formula; theory; remark; formation energy when neutral (from diamond-structure Ge and α-Sn) [eV]
germanium substituting for tin in a free-standing black-phosphorus-like puckered SnSe monolayer; r2SCAN+rVV10; not checked against measurements; 0.52